DFT results

crystal; system; method; remark; result
amorphous SiO2 with 1.4 free OH per nm²; etch step (*O)3SiF + HF(g) + HF(g) → (*O)2SiF2 + *OH + HF(g) (HF breaking the Si-O back bond, with a second HF as the proton's relay), at the Si that starts bonded to F at 1.58, O at 1.63, O at 1.63 and O at 1.65 Å, whose 1.65 Å bond breaks, 1.45 nm² cell; rev-vdW-DF2//r²SCAN+rVV10; "not checked against measurements; a lower adsorbed state, with the proton already passed, may exist; one patch of a glass that a learned potential made; one site of one small amorphous model; the surface is metastable, as it has a lower form"; co-adsorption energy of both molecules before reaction (negative if bound) -0.78 eV
Si(100)-(2×1):H with one H per dimer atom; "etch step (*O)(*Si)(*SiH)SiF + HF(g) + H2O(g) → (*O)(*SiH)SiF2 + *SiH + H2O(g) (HF breaking the Si-Si back bond, with H2O as the proton's relay; O inserted in one of its back bonds), 1.18 nm² supercell"; HSE06-D3(BJ)//r²SCAN+rVV10 with a ωB97M-V cluster correction; not checked against measurements; "co-adsorption energy of both molecules before reaction (negative if bound) -0.82 eV; reaction energy (from the separated reactants to the separated products) -1.53 eV; reaction energy (from the separated reactants to the adsorbed products, before desorption) -1.86 eV; desorption energy of the gaseous product 0.32 eV"